Computed values

We ran DFT-LDA on the (001) surface of Pt2Mo-type VNi2 in Immm (11.1 Å film) and found that its surface energy σ is 3.27 J m⁻².

We ran DFT (PBE) on InCdScO4 in R3m and found that its GH is 36.22 GPa, its isotropic Young's modulus in the Voigt–Reuss–Hill (VRH) scheme is 99.59 GPa, its elastic modulus C11 is 194.3 GPa, its elastic modulus C12 is 124.3 GPa and its elastic modulus C13 is 84.75 GPa.

When a neutral strontium vacancy (VSr) in Mg2Sr in P6_3/mmc (36-atom cell) is calculated with DFT-LDA, the average outward relaxation of the first-neighbor shell around the defect is -0.008 Å and the max. displacement of host atoms is 0.219 Å.

When a (100)-cut slab of SnCu2Ag (about 9 Å thick (on the ordered crystal's own axes), with Al for the outermost Sn) is calculated with DFT (PBE), the E_vac − EF is 4.60 eV.

We ran DFT (PBE) on fergusonite YNbO4 in C2/c and found that its formation energy is -3.21 eV per atom.

When a (11-20)-oriented GaInPSb surface in R3m (4.2 Å film) is calculated with HSE06+D3(BJ), the calculated minimum vertical band gap is 2.307 eV.

We ran r2SCAN meta-GGA on Sn2GeSi in P3m1 and found that its electronic DOS in a window of about ±0.4 eV centered on the Fermi energy is 0.106 states/eV per atom.

We ran r2SCAN meta-GGA on a (100)-oriented CoTh2N3 surface in Immm (3.5 Å film) (remark: doubtful: it includes the strain energy of another functional's geometry) and found that its surface energy σ is 1.52 J m⁻².

We ran HSE06@PBE on a (11-20)-oriented Ge3Si surface in R3m (4.0 Å film, hydrogen-capped) and found that its calculated bandgap energy is 2.78 eV.

We ran DFT (PBE) on Zn2AlMg5 in Amm2 and found that its average distance between Zn and its 12 nearest neighbours is 3.013 Å.

We ran EAM (force field) on Mo4Ti3 in C2/m (remark: without LO-TO splitting) and found that its top zone-centre optical mode is 302 cm^-1.

We ran DFT (PBEsol) on a (11-20)-oriented GaBNSb surface in P3m1 (3.4 Å film) and found that its nearest-neighbor distance averaged over all atoms is 1.728 Å, its slab thickness between the outermost nuclei is 2.686 Å and its shortest interatomic contact is 1.396 Å.

When a (001)-oriented ZrHfO4 surface in P2_1/c (5.4 Å film) is calculated with DFT (PBEsol), the surface energy σ is 1.37 J m⁻².

We ran r2SCAN meta-GGA on a (100)-oriented ZrHfSi2 surface in Pmn2_1 (5.6 Å film) and found that its E_vac − EF is 3.77 eV.

When NiRu in R-3m is calculated with DFT (PBEsol), the formation energy is 0.17 eV per atom.

When a gallium dopant on a zinc site (GaZn) (site 4 of 6) in Zn6S5Se in P3m1 (1 in 18) is calculated with DFT (PBE), the ΔE_sub is 1.51 eV.